DFT results

Q: What does DFT-r2SCAN give for Y2PSe [R-3m]?
A: The wavelength (dip in reflectance) is 640 nm and the reflectance (dip in reflectance) is 9 %.

Task: estimate the DFT-r2SCAN result for Hf4Ru3Rh [I4/mmm].
Answer: wavelength (dip in reflectance) 440 nm and reflectance (dip in reflectance) 42 %